Simulation summary

Task: estimate the DFT (PBE) result for TaVO$_{5}$ (space group I4mm) (remark: doubtful: it includes the strain energy of another functional's geometry).
Answer: E$_{f}$ -2.42 eV/atom

Q: What does rev-vdW-DF2 give for ordered MoReS$_{0.5}$Se$_{3.5}$ (space group P3m1)?
A: The density of states within about 0.4 eV of the Fermi energy is 0.583 states/eV per atom.